Q: What does r2SCAN+D3(BJ)-ATM give for Si incorporated on the In sublattice (site 3 of 3) in triclinic Ga5In3P2As6 [No. 1] (1/6 substitution) (remark: doubtful)?
A: The substitution energy E_sub is 1.17 eV.

Task: estimate the PBEsol result for Cd substituting for Zn in W2Ir3Zn [P4/mmm] (1 in 4).
Answer: substitution energy E_sub 0.99 eV

Q: What does PBEsol give for Hg incorporated on the Au sublattice in monoclinic Ag5AuY6 [No. 10] (1/4 substitution)?
A: The substitution energy E_sub is 0.54 eV.

Task: estimate the LDA result for Hg incorporated on the Zn sublattice (9-fold site) in monoclinic Al7Zn4Y3 [No. 12] (1/12 substitution) (remark: doubtful: it includes the strain energy of another functional's geometry).
Answer: substitution energy E_sub 0.04 eV

Task: estimate the MS0 result for Bi substituting for V (site 2 of 3) in V3SnO8 [P2] (1 in 6) (remark: doubtful: it includes the strain energy of another functional's geometry).
Answer: substitution energy E_sub 5.07 eV

Q: What does HSE06 give for Au substituting for Cu in SrNiCuSi [P-6m2] (1 in 8) (remark: doubtful: it includes the strain energy of another functional's geometry)?
A: The substitution energy E_sub is -0.20 eV.

Task: estimate the PET-OMat-S (machine-learned potential) result for Ga incorporated on the Pb sublattice in monoclinic PbLiBr3 [No. 11] (1/6 substitution).
Answer: substitution energy E_sub 1.41 eV

Task: estimate the PBEsol result for Li incorporated on the Au sublattice (12-fold site) in tetragonal BiAu5Mg [No. 123] (1/20 substitution).
Answer: substitution energy E_sub -0.62 eV